First-principles data

With r2SCAN+rVV10, we obtain for CuHg2GaTe4 [I-42m] (temperature: 300) a 4ph share of heat-carrying phonon scattering at T = 300 K in vdW-corrected r2SCAN of 30 % and a phonon mean-free-path at a normalised accumulated thermal conductivity of 0.5 at 300 K (Peierls–Boltzmann equation, r²SCAN) of 12.7 nm.